Simulation summary

According to a mean-field microkinetic model on optB88-vdW//rev-vdW-DF2 (worse than guessing on published processes), thermal ALD of Mo on Mo(110) using CpMo(CO)3H followed by NH₃ and then H₂ (doses: 10 Pa for 2 s then 100 Pa for 10 s then 100 Pa for 10 s, with 5 s purges) (remark: this model missed its lab check; the model has no sink for the precursor's carbon, so any that stays limits growth; no growth of Mo, with solid C favoured; that may be false, as this functional puts deposition too far uphill; not yet steady) has a net growth per cycle (GPC) of Mo at 100 °C of 0.00 atoms/nm² and a net growth per cycle (GPC) of Mo at 400 °C of 0.072 atoms/nm².